Calculated properties

Cs2AuAs [Cmcm], +0.75% equibiaxial strain in (001)
functional: DFT-PBEsol
lowest optical-branch frequency at the BZ center (negative for an imaginary mode): 33.30 1/cm